Calculated properties

We ran LDA on Fe3Ni3Se8 in C2/m, monoclinic ((001) biaxial strain, ε_∥ = -4.5%, ε_⊥ = 0) and found that its net magnetic moment is 0.02 μB per atom.